RuGa2Al6 (P31m), neutral Al-on-Ga antisite, 27-atom cell | r²SCAN | mean outward shift of the defect site's first shell of neighbours 0.009 Å | largest shift of a host atom 0.106 Å
In7AsSb6 (I-4m2), neutral In vacancy (site 2 of 4), 28-atom cell | r²SCAN | mean outward shift of the defect site's first shell of neighbours -0.348 Å | largest shift of a host atom 0.370 Å